Simulation summary

r2SCAN on rescaled PBEsol geometries predicts that (10-10) cleavage of Co [P6_3/mmc] (split where the atomic layer spacing is 1.42 Å) (remark: not checked against measurements) has a relaxed W_sep (1×1 cell, total for the two surfaces) of 4.72 J m⁻², a rigid W_sep (both faces together, unrelaxed) of 4.80 J m⁻² and an ideal cleavage strength (rigid separation, estimated at the opening where the PBEsol stress peaks) of 32.0 GPa.
PBEsol on rescaled r2SCAN geometries gives (100) cleavage of Mo [Im-3m] (reconstructed surfaces, 4.46 Å × 4.46 Å periodic cell, split where the atomic layer spacing is 1.58 Å) (remark: not checked against measurements; may be of another magnetic state) a relaxed work of separation W_sep for the lowest-energy structure found with r2SCAN (both surfaces combined) of 7.12 J m⁻².